Simulation summary

HSE gives the In-In pair (In_Sn–In_Sn) in rutile tin dioxide in P4_2/mnm, #136 (charge 0, spin 1, about Cs symmetry, nucleus: Sn with 6 O at 2.05 to 2.08 Å, 7.4 Å from the atom with the most spin, mean of 2 alike) (remark: the isotropic part lacks core polarization) a tin-119 hyperfine tensor eigenvalue with the smallest absolute value of 7.97 MHz, a principal ¹¹⁹Sn hyperfine coupling constant of intermediate magnitude of 9.34 MHz and a largest-magnitude ¹¹⁹Sn A-tensor principal component of 9.45 MHz.